First-principles data

WC run on CrAlF6 (space group R-3) finished: magnetization M = 0.4 μ_B/atom
MACE-MPA-0+D3(BJ) (machine-learned potential) run on CClSb (space group I4mm) (remark: without LO-TO splitting) finished: highest-frequency Γ mode without LO–TO splitting = 1124 cm⁻¹